Computed values

When GeS2O8 (phase not stated) is measured, the density is 3.92 g/cm³. HSE06 gives monoclinic GeS2O8 [P21/c] a computed minimum direct energy gap of 4.50 eV, a density of 3.44 g/cm3 and an energy above the convex hull of competing phases of 24 meV/atom. HSE06 predicts that monoclinic MgRbSiTe3 [C2/m] has a computed minimum direct energy gap of 2.68 eV and a computed fundamental gap including spin–orbit effects of 2.57 eV.